Compound; Symmetry; Case; Functional; Result
CoNi₃Pd₂; #10; -; SevenNet-l3i5 (machine-learned potential); lowest optical phonon at the zone centre (negative if imaginary) 66.22 cm⁻¹
ScTiW; #74; -; PBEsol; lowest optical phonon at the zone centre (negative if imaginary) 43.78 cm⁻¹
BaPbTe₂; #160; -; PET-MAD-S 1.6 (machine-learned potential); "lowest optical phonon at the zone centre (negative if imaginary) 42.44 cm⁻¹; mean lattice thermal conductivity at 300 K 0.875 W/(m K); lattice thermal conductivity across the c axis at 300 K 0.847 W/(m K); lattice thermal conductivity along the c axis at 300 K 0.931 W/(m K); mean lattice thermal conductivity at 300 K with a single isotope of each element 0.877 W/(m K)"
Ga₃Al₂P₂Sb₃; #160; -; PBEsol; lowest optical phonon at the zone centre (negative if imaginary) 34.50 cm⁻¹
Cs₂PbCl₂At₂; #139; -; PBEsol; "lowest optical phonon at the zone centre (negative if imaginary) 19.37 cm⁻¹; mean electronic relative permittivity 4.131; long-wavelength refractive index (mean over directions) 2.033"
Cd₂HgZnSe₃S; #25; +2.4% biaxial strain in the (001) plane, other dimensions held; r²SCAN; lowest optical phonon at the zone centre (negative if imaginary) 28.86 cm⁻¹
HfMo; #227; -; HSE06; lowest optical phonon at the zone centre (negative if imaginary) 116.6 cm⁻¹
MnAu₂; #139; -; MACE-MPA-0 (machine-learned potential); lowest optical phonon at the zone centre (negative if imaginary) 95.46 cm⁻¹
LuCoZn; Imma; on the lattice of ScCoZn; r²SCAN; lowest optical phonon at the zone centre (negative if imaginary) 85.94 cm⁻¹
NbTa₂; #227; -; HSE06; lowest optical phonon at the zone centre (negative if imaginary) -77.28 cm⁻¹
stannite Cu₂HgSiTe₄; -; +1% biaxial strain in the (110) plane; PBEsol; lowest optical phonon at the zone centre (negative if imaginary) 36.11 cm⁻¹
AgHS; #39; -; rVV10; lowest optical phonon at the zone centre (negative if imaginary) 47.56 cm⁻¹